Computed values

According to r2SCAN+rVV10, the (10-11) surface of Al2Te3 in P61 (remark: perhaps lowered by a distortion) has a specific surface energy of 0.55 J m-2.
According to r2SCAN+rVV10, the (001) surface of Th3C4Sb in I-42m has a specific surface energy of 0.62 J m-2.
At the r2SCAN+rVV10 level, the (331) full-Heusler Ru2VGa surface shows a specific surface energy of 3.24 J m-2.
At the r2SCAN+rVV10 level, the (116) Ba4Zn5As4O3 surface in I-4m2 shows a specific surface energy of 0.87 J m-2.